compound & symmetry & case & method & remark & result \\
\hline
gaseous SiCpMe & - & name: (cyclopentadienyl)(methyl)silicon & B2GP-PLYP-D3(BJ)//ωB97X-D3(BJ) & not checked against measurements & vertical IP 7.89 eV; IE_ad 7.14 eV; adiabatic electron affinity EA_ad (anion undergoes rearrangement) 0.29 eV; vertical detachment energy of the rearranged anion 0.89 eV \\
clean ruthenium (0001) surface & - & inhibitor layer of 2,2,6,6-tetramethyl-3,5-heptanedione (enol) (bound by Hthd → C11H19O2* + ½ H2), cell footprint 1.57 nm² & optB88-vdW//r²SCAN+rVV10 & r2SCAN+rVV10 missed its lab check on layers' densities and losses & ΔE per molecule added, θ = 0 → 0.6 nm⁻² -1.91 eV; ΔE per molecule added, θ = 0.6 → 1.3 nm⁻² -1.75 eV; ΔE per molecule added, θ = 1.3 → 1.9 nm⁻² -0.38 eV; ΔE per molecule added, θ = 1.9 → 2.5 nm⁻² 1.40 eV \\
amorphous oxide of In and Zn in the atomic ratio 1:1 & - & O atom (bonded to 1 In and 3 Zn; 3.61 Å from the defect) at interstitial H (charge -1; as a hydroxyl; nearest metals Zn at 2.5 Å, In at 2.6 Å, In at 2.7 Å, Zn at 2.8 Å and In at 2.8 Å) & DFT-r2SCAN & such values missed their lab check; a learned potential made the glass; it may ionize in a larger cell; metals trap two of the electrons, and in HSE06 such forms are almost never as stable as charge +1; includes a lasting rearrangement of the glass & ¹⁷O quadrupolar coupling constant C_Q -2.76 MHz; EFG asymmetry parameter η 0.85 \\
substrate-free cubic CeO$_2$ film (Fm-3m fluorite phase, (110) orientation, 8 cation layers) & - & H$_2$O uptake: 1 per 42 Å² per face & r²SCAN+rVV10 & not checked against measurements & surface excess stress parallel to the cell edge of length 5.43 Å (positive values indicate tension) -0.35 N/m; surface stress σ$_s$ perpendicular to the 5.43 Å cell vector (negative if compressive) 2.00 N/m; absolute shear surface stress along the 5.43 Å lattice vector 0.09 N/m \\
amorphous oxide of In and Zn in the atomic ratio 1:2 & - & In atom (with a share of the trapped electrons; neighbours O at 2.16, 2.16, 2.16 and 2.25 Å; nearest metal Zn at 2.87 Å; 1.77 Å from the defect) at an O vacancy (charge 0; the missing O was bonded to 2 In and 2 Zn; nearest metals Zn at 1.7 Å, In at 1.8 Å, In at 2.1 Å, Zn at 2.9 Å and Zn at 3.5 Å) & HSE06 ΔSCF on r²SCAN geometries & not checked against measurements; a learned potential made the glass; it may ionize in a larger cell & In 3d BE shift vs. mean In BE of the defect-free film -0.64 eV \\
a-InGaZnO$_4$ cooled at a rate of 3 × 10¹² K/s & - & Ga atom (bonded to 5 O; 3.07 Å from the defect) at interstitial H (charge +1; as a hydroxyl; nearest metals Zn at 2.4 Å, In at 2.7 Å, Zn at 2.9 Å, Ga at 3.0 Å and Zn at 3.0 Å) & DFT-r2SCAN & such values missed their lab check; a learned potential made the glass; includes a lasting rearrangement of the glass & C_Q (e²qQ/h) of ⁷¹Ga -6.0 MHz; EFG asymmetry parameter η 0.46 \\
NO on clean AlN(10-10) & - & molecular adsorption, coverage 1.08 nm⁻² & r²SCAN+rVV10 & not checked against measurements & E$_{ad}$ (negative values indicate attraction to the surface) -1.62 eV \\
bare C54-TiSi2(001) & - & surface Si atom (bonded to 3 Si and 2 Ti, and to O of the adsorbate; 0.6 Å above the adsorbate-free surface's top heavy atom) beside intact adsorbed RuO4, coverage 0.64 per nm² & r²SCAN+rVV10 & the thin slab distorts; the surface is metastable, as it has a lower form; partly dissociated, with a bond stretched by over 18%; at best metastable, as a reacted form is lower; a bond of the surface opens & smallest bond length d(Si–Si) 2.43 angstrom; length of the longest silicon–silicon bond 2.60 angstrom; smallest bond length d(Si–Ti) 2.46 angstrom; longest Si–Ti bond 2.78 angstrom; distance from surface Si to the bonded O atom of the adsorbate 1.66 angstrom \\
the reaction SiH3N(CH3)2* → N(CH3)2* + SiH3* on Si-terminated tetragonal MoSi2(112) & - & - & rev-vdW-DF2 & this method missed its lab check & barrier height from the adsorbed reactant to the transition state 0.44 eV; transition-state level on the energy profile, with the gas-phase reactant as zero -0.84 eV \\
Ge3 Y1 & Cmcm & relaxed using the r2SCAN functional, c the shortest axis and b the longest & r²SCAN + SOC & - & ballistic conductance per unit area across the (001) plane 0.561 ×10¹⁵ S/m²; ballistic conductance per unit area across the (100) plane 0.543 ×10¹⁵ S/m²; ballistic conductance per unit area across the (010) plane 0.225 ×10¹⁵ S/m²; ballistic conductance per unit area across the (110) plane 0.537 ×10¹⁵ S/m²; ballistic conductance per unit area across the (101) plane 0.522 ×10¹⁵ S/m²; ballistic conductance per unit area across the (011) plane 0.554 ×10¹⁵ S/m² \\
oxidation of the Ge–Si bond in the SiGe cluster model Ge(SiH$_3$)$_2$F-SiH$_3$ by H$_2$O$_2$ in aqueous solution & - & 1 M etchant, +3 explicit H2O, multi-step oxidation & LC-ωPBE-D3(BJ)/SMD//B3LYP-D4 & this method missed its lab check; ωB97M-V's barriers for Ge and SiGe are far above those from measured etch rates & effective activation Gibbs energy at 25 °C (maximum rise above the lowest preceding minimum, reactants included) 122.5 kJ/mol; log10(k$_{Eyring}$/s⁻¹) per bond at 25 °C with 1 mol/L etchant -8.7 \\
fluorine-doped silicate glass (SiOF) with 7 at% F (Si$_{36}$F$_8$O$_{68}$ supercell) & - & reaction Si-O + H2O → Si-OH + H-O of one molecule with one Si-O bond, at a typical Si–O–Si linkage of 135°, breaking bond 1.62 Å, target Si bonded to 4 O, leaving O to 2 Si & r²SCAN+rVV10 & this method missed its lab check on reaction energies; the glass is a bond-switching model & energy of reaction from the separated gas molecule and glass, negative when energetically favored 0.32 eV \\
cyclo[C(CH$_2$CH$_3$)(SiH$_3$)CHCHCHCH]_ads → cyclo[C(CH$_2$CH$_3$)(SiH$_2$)CHCHCHCH]_ads + H_ads at the Ni/Si-terminated NiSi(111) surface & - & - & r²SCAN+rVV10//rev-vdW-DF2 & the same calculation in rev-vdW-DF2 missed its lab check; no saddle, as the path falls straight to the products & peak energy of the proposed reaction pathway with respect to the adsorbed reactant 0.13 eV; highest energy on the proposed pathway, relative to the vapor-phase reactant -1.94 eV \\
clean tungsten (110) surface & - & reaction HfCl4 → HfCl3* + Cl* at a full inhibitor layer of tris(dimethylamino)(methyl)silane (bound by SiMe(NMe2)3 → SiC5H15N2* + C2H6N*; 1.3 per nm²), A = 1.48 nm², P = 10 Pa & transition-state theory on rev-vdW-DF2//r²SCAN+rVV10 & not checked against measurements; a higher saddle may lie on the way; from a constrained structure, not a true saddle; the inhibitors move aside, over an unknown barrier; the top may be a constrained point on the way into the layer; with estimated vibrations & Arrhenius activation energy of the surface reaction starting from the adsorbed state at 250 °C 0.73 eV; log k (base 10, k in s⁻¹) for the surface reaction from the adsorbed state at 250 °C 4.2; log10 of the reactive sticking coefficient at 250 °C -9.5 \\
wurtzite GaN containing 16.7 at.% gadolinium relative to total cations & - & (0001) film, biaxial strain ε = -1%, one quasi-random cation arrangement in a Ga$_{40}$Gd$_8$N$_{48}$ cell & HSE06 on r²SCAN+rVV10 geometries & this method missed its lab check; 4f levels left out & calculated energy gap (counting any defect levels) 3.12 eV \\
short-circuited Zr(0001)/wurtzite Al$_{0.75}$Sc$_{0.25}$N(0001)/Zr(0001) capacitor & - & t = 8 cation layers, cation-ordered alloy (minority species in zigzag chains), Zr (hcp) strained to lattice-match the film, monodomain state & r²SCAN+rVV10 & the same calculation in HSE06 missed its lab check; an interface reacted & Schottky barrier for electrons Φ$_{Bn}$ (P away from the contact) 0.83 eV; electron injection barrier at the electrode to which the polarization points 1.78 eV; Schottky barrier for holes Φ$_{Bp}$ (P away from the contact) 3.38 eV; Schottky barrier for holes Φ$_{Bp}$ (P toward the contact) 2.43 eV \\
gas-phase dissociative ionization e⁻ + SnH2(thf) → SnH2 + THF⁺ + 2 e⁻ & - & thf: tetrahydrofuran & PBE0-D3(BJ)//ωB97X-D3(BJ) & not checked against measurements & thermodynamic threshold energy at 0 K 9.75 eV \\
bare Cu(111) & - & reaction HfCp(NMe2)3 → Hf(C5H5)(NMe2)2* + NMe2* (HfCp(NMe2)3 = (cyclopentadienyl)tris(dimethylamido)hafnium) at a full inhibitor layer of pyrrole (bound by pyrrole → C4H4N* + ½ H2; 4.0 per nm²), less one molecule per cell,, 1.48 nm² cell, gas at 10 Pa & transition-state theory on optB88-vdW//r²SCAN+rVV10 & not checked against measurements; a surface atom is drawn up, over an unknown barrier; from a constrained structure, not a true saddle; the inhibitors move aside, over an unknown barrier; the product can fall back, so it assumes a further step that takes 1 s; with estimated vibrations & log10 of net reaction events per site per second at 150 °C, disregarding competing reactions -9.0; log10 of net reaction events per site per second at 250 °C, disregarding competing reactions -10.5; log10 of net reaction events per site per second at 350 °C, disregarding competing reactions -11.6 \\
bare Si0.5Ge0.5(100), with buckled dimers (p(2×2)) & - & reaction SiCl4 → SiCl3* + Cl*, 1.22 nm² cell & HSE06-D3(BJ)//r²SCAN+rVV10 & not checked against measurements; one random arrangement of the alloy & reaction energy to the adsorbed products, relative to the separated reactants -2.19 eV \\
single Al atom adsorbed on monolayer MoS$_2$ & - & unreacted on the surface & HSE06+D3(BJ)//r²SCAN+rVV10 & the same calculation in r2SCAN+rVV10 missed its lab check; the program warned about an electronic state & single-atom adsorption strength relative to the gas-phase atom (higher = more strongly bound) 1.71 eV \\
amorphous organosilica (SiCOH) with a quarter of its siloxane linkages replaced by Si-CH$_2$-Si (represented by Si$_{32}$C$_{16}$O$_{48}$H$_{32}$) & - & one Xe atom, lowest-energy site in one cell, centered 2.97 Å from the nearest atom of the pristine glass, shortest contact Xe–H 3.07 Å & r²SCAN on r²SCAN+rVV10 geometries & not checked against measurements; the glass is a bond-switching model & solution energy (relative to the free gas, negative if bound) -0.06 eV \\
surface-hydroxylated alpha-Al$_2$O$_3$(0001) with bridged OH groups at an areal density of 15.3 nm⁻² & - & ordered monolayer of the aminosilane C22H49NSi (O-H* + R-SiMe2(NMe2) → O-SiMe2R* + HNMe2, R = octadecyl), 2.56 molecules/nm², 2 per cell & optB88-vdW on rev-vdW-DF2 geometries & not checked against measurements & SAM formation energy per molecule vs the unfunctionalized surface and gas-phase precursor (negative if exothermic) -2.29 eV \\
clean Cu$_2$O(111) surface & - & ordered monolayer of the thiol C11H25NS (R-SH → RS* + H*, R = 11-aminoundecyl, H* on a surface anion), 3.23 molecules/nm², 1 per cell & BEEF-vdW on rev-vdW-DF2 geometries & not checked against measurements; a non-stoichiometric surface may be more stable; includes a rearrangement of the surface & SAM formation energy per molecule vs the unfunctionalized surface and gas-phase precursor (negative if exothermic) -2.28 eV \\
gaseous CHFCl2 & - & name: dichlorofluoromethane & binary-encounter-Bethe (BEB) theory on Hartree-Fock orbitals with an ωB97M-V threshold & not checked against measurements & 12 eV total electron ionisation (EI) cross-section 0.0197 Å²; 15 eV total electron ionisation (EI) cross-section 0.708 Å²; 20 eV total electron ionisation (EI) cross-section 2.43 Å²; 30 eV total electron ionisation (EI) cross-section 5.22 Å²; 50 eV total electron ionisation (EI) cross-section 7.83 Å²; 70 eV total electron ionisation (EI) cross-section 8.56 Å² \\
dried a-SiO$_2$ slab with a free OH coverage of 1.4 nm⁻² and strained Si exposed at the surface & - & C atom (in C4H10O3P; bonded to 3 H and C) of reacted BuPO3H2 (split into C4H10O3P (on Si) and H (on O)), coverage = 0.69/nm2 & r²SCAN on r²SCAN+rVV10 geometries & one small patch, and a learned potential made the glass; the surface is metastable, as it has a lower form; other products may be lower & ground-state QTAIM charge of C 0.05 e; final-state Bader charge of C, including the core-hole charge -1.10 e; screening electrons gained by the adsorbate with the core hole (Bader count, which overstates charge transfer) 0.04 \\
clean TiN(100) & - & reaction MoCl5 → MoCl4* + Cl* at a full inhibitor layer of 1-hexyne (bound by BuCCH → C6H9* + ½ H2; 5.6 per nm²), less one molecule per cell,, A = 1.78 nm², P = 10 Pa & transition-state theory on optB88-vdW//r²SCAN+rVV10 & not checked against measurements; from a constrained structure, not a true saddle; other bonds change too; the adsorbed precursor is ionized, so this holds only at about one per cell; the inhibitors move aside, over an unknown barrier; the top may be a constrained point on the way into the layer; with estimated vibrations & log10 of net reaction events per site per second at 250 °C, disregarding competing reactions 4.1; log10 of net reaction events per site per second at 400 °C, disregarding competing reactions 4.1; log10 of net reaction events per site per second at 550 °C, disregarding competing reactions 3.9 \\
wurtzite CoO(0001) with 5.7 bridging OH per nm² (a model of cobalt's native oxide) versus amorphous SiO2 with 4.1 OH per nm² & - & initial uptake of tricarbonyl(trimethylenemethane)ruthenium after the inhibitor acetylacetone (enol) (100 Pa; a layer with a one-molecule gap in each cell wherever it stays), precursor partial pressure 10 Pa & transition-state theory on r²SCAN+rVV10 (no better than guessing on published processes) & this method missed its lab check on sticking probabilities; first steps on ideal surfaces, not a film's selectivity; one patch of a glass that a learned potential made; the limits are for a further step that takes 1 s or no time; the reference surface relaxed to a lower form; the slab has a lower form; this approach missed its lab check on selectivity; uptake on oxidised Co may be too high & lower-bound estimate of the decadic logarithm of the uptake-rate ratio of oxidised Co to SiO$_2$ at 250 °C -1.0; lower-bound estimate of the decadic logarithm of the uptake-rate ratio of oxidised Co to SiO$_2$ at 350 °C -0.1; upper bound on log10(r$_{ox}$-Co/r_SiO$_2$) at 250 °C 0.5; upper bound on log10(r$_{ox}$-Co/r_SiO$_2$) at 350 °C 3.2 \\
amorphous GeS2 & - & reaction Ge-S + HF → Ge-F + H-S of one molecule with one Ge-S bond, at one 2.25 Å bond picked for a low transition state, with the attacked Ge bonded to 4 S, and the leaving S to 2 Ge at an angle of 104° to the bond & r²SCAN on r²SCAN+rVV10 geometries & barely checked against measurements; a learned potential made the glass; other bonds change too; probably about 0.2 eV too low, to judge by coupled cluster on molecules; the highest of 2 saddles; includes a lasting rearrangement of the glass; a higher saddle may lie on the way & TS energy (relative to the isolated molecule and bare glass) 0.16 eV \\
gas-phase dissociative electron attachment e⁻ + TaMeCl3 → TaMeCl2 + Cl⁻ & - & - & PBE0-D3(BJ)//ωB97X-D3(BJ) & not checked against measurements; a ground state's spin is unsure & thermodynamic threshold energy at 0 K 1.10 eV \\
bixbyite In$_2$O$_3$ & - & V_In, In position of site symmetry S$_6$, defect charge -3, electron-phonon scattering not included & r²SCAN + T-matrix and Boltzmann transport & this method missed its lab check on dopants that give free carriers; the defect's scattering is probably a little low; a lower structure may have been missed; this charge state may not be the stable one & lattice thermal conductivity κ$_L$ (300 K, 1e17 defects/cm³) 13.4 W/(m K); κ$_L$ at 300 K with 1 × 10¹⁸ defects/cm³ 13.3 W/(m K); lattice thermal conductivity at 300 K for a defect concentration of 1 × 10¹⁹ cm⁻³ 12.6 W/(m K); lattice thermal conductivity κ$_L$ (300 K, 1e20 defects/cm³) 9.21 W/(m K) \\
wz-Al$_{0.75}$Sc$_{0.25}$N with Hf and compensating vacancies on 6.25% and 2.08% of the cation lattice sites, respectively & - & zero pressure, one Al$_{32}$Sc$_{12}$Hf$_3$N$_{48}$ SQS & DFT (LDA) & not checked against measurements & a-axis lattice constant 3.258 angstrom; unit-cell edge c 4.851 angstrom \\
α-quartz GeO$_2$ & - & B$_{Ge}$, charge +1, spin 1, about C1 symmetry, nucleus: Ge with 4 O at 1.73 to 1.81 Å, 3.35 Å from the atom with the most spin & PBEsol on HSE06 geometries & a lower, rearranged state exists & germanium-73 quadrupole coupling constant (QCC) -31.6 MHz; spin density integrated over the atom's Voronoi cell -0.003 electrons \\